Simulation summary

w-AlN, complex formed by an Y atom occupying an Al lattice site and a Zn atom occupying an Al lattice site (Y(Al)–Zn(Al)), charge 0, spin 1/2, about Cs symmetry, nucleus: Al with 4 N at 1.85 to 1.91 Å, 3.38 Å from the atom with the most spin, mean of 2 alike | DD-PBE0 on HSE06 geometries (remark: the isotropic part lacks core polarization) | isotropic ²⁷Al hyperfine coupling a: -3.08 MHz | axial ²⁷Al hyperfine coupling b (A∥ = a + 2b): 0.38 MHz
α-Al2O3, complex formed by a C atom occupying an Al lattice site and a Zr atom occupying an Al lattice site (C(Al)–Zr(Al)), charge +1, spin 1/2, about C3 symmetry, nucleus: Al with 6 O at 1.77 to 2.21 Å, 3.0 Å from the atom with the most spin, mean of 3 alike | DD-PBE0 on HSE06 geometries (remark: this charge is never the stable one; the isotropic part lacks core polarization) | isotropic ²⁷Al hyperfine coupling a: 5.86 MHz | axial ²⁷Al hyperfine coupling b (A∥ = a + 2b): 1.10 MHz